Calculated properties

Compound	Symmetry	System	Theory	Change in cell volume [%]
Sn3Si5C8	P3m1	at 1 GPa	r²SCAN+rVV10	-1.024
B2Al5P7	R3m	at 6 GPa	DFT (r2SCAN)	-5.320
ordered PtS1.6Se0.4	P-3m1	at 1.5 GPa	HSE06+D3	-6.157
PbSrTi2O6	P4/mmm	at 2 GPa	DFT (r2SCAN)	-1.020
Zr6CrAs2	P-62m	at 5 GPa	DFT (r2SCAN)	-3.651
MgCdZnSe3	P63mc	at 6 GPa	hybrid DFT (HSE06)	-8.901
Fe4Ni5	I4/m	at 15 GPa	DFT (PBEsol)	-6.045
AlSb	R-3m	at 2 GPa	DFT (r2SCAN)	-3.135
Co4Rh	I4/m	at 16 GPa	DFT (PBEsol)	-6.260
SrAlB2O6	R-3	at 2 GPa	DFT (r2SCAN)	-1.985
Al4N2AsSb	P3m1	at 20 GPa	DFT (PBEsol)	-14.26
MnCu5As	P4/mmm	at 5 GPa	DFT (r2SCAN)	-3.713
TaMoSi2C4	P3m1	at 2 GPa	DFT (r2SCAN)	-0.892
In4Al2N3Sb3	P3m1	at 0.5 GPa	r²SCAN+rVV10	-1.046
NaNCO	R3m	at 8 GPa	DFT (PBEsol)	-18.23
Ta8Co3NiAl12	R-3m	at 10 GPa	DFT (r2SCAN)	-4.741